First-principles data

hydrogen interstitial (H_i) in the vicinity of the monolayer WSe2/a-HfO2 interface, ML WSe2, d = 0.3 Å from interface 2, coordinated by 1 O for q = +1 and by 1 Se for q = -1 by r²SCAN+rVV10 (remark: one site in one model; shallow levels aren't counted; includes a wider rearrangement of the stack; the defect moves or rebonds away from this site; its depth differs with its charge) -> stable charge state across the band gap of monolayer WSe2 1 e